DFT results

r²SCAN + T-matrix and Boltzmann transport run on β-SiC, H on the C site (H_{C}), N_defect = 1e20 cm^-3, charge state +3, free-carrier scattering omitted (remark: this method missed its lab check on dopants that give free carriers; the defect's scattering is probably a little low; rough, as an atom is too loosely held to be harmonic) finished: reduction of the lattice thermal conductivity at 300 K = 64 %, added thermal resistivity at 300 K = 3.6 m K/kW